First-principles data

Q: What does DFT (r2SCAN) give for interstitial Zn at the Ga core of the 30° Shockley partial in GaAs in F-43m (Burgers vector 1/6⟨112⟩, line along ⟨110⟩, glide plane (111), core structure: glide set, with its core atoms paired along the line, one defect per 16.0 Å of line)?
A: The nearest-neighbour distance of Zn in the bulk, charge state +2 is 2.51 angstrom and the Löwdin atomic charge on Zn in the bulk (q = +2) is 1.40 e.